At the DFT (r2SCAN) level, interstitial hydrogen in amorphous InGaZnO4 quenched at 3 K/ps (model 7 (168 atoms/cell), Fermi level at EC, reservoir ½H2) (remark: a learned potential made the glass; the activation energy is too high, to judge by measurements) shows a formation energy of the most stable site plus percolation barrier for migration, charge +1 of 0.21 eV.